When MnB2 (P6/mmm) is measured, the density is 5.3 g/cm³.
Task: estimate the r²SCAN result for MnB2 [R-3m].
Answer: density 5.33 g/cm3, energy above the convex hull of competing phases 80 meV per atom, atomisation energy per atom 5.46 eV atom⁻¹ and D(EF) 0.30 per eV per atom

Q: What does HSE06 give for Ag2BaSiTe4 [#121]?
A: The formation energy is -0.67 eV atom⁻¹.

Q: What does r2SCAN+U+rVV10 give for TlMoCl6 [#146]?
A: The formation energy is -1.09 eV atom⁻¹.

Task: estimate the r2SCAN+rVV10 result for K3Sb2Te3 [R3].
Answer: formation energy -0.72 eV atom⁻¹

Task: estimate the r²SCAN result for the CsCl-type ScCo (110) surface.
Answer: vacuum work function 4.20 eV

Q: What does r2SCAN+rVV10 give for LiOH·H2O [#26]?
A: The magnetic moment is 0.00 μB/atom.

Task: estimate the r²SCAN result for MnGa2 [I4/mmm].
Answer: volume per atom 15.1 Å³ per atom

Q: What does r2SCAN+rVV10 give for CsNiCrCl6 [#36]?
A: The density is 3.33 g/cm3, the energy above the convex hull of competing phases is 195 meV per atom and the atomisation energy per atom is 3.38 eV atom⁻¹.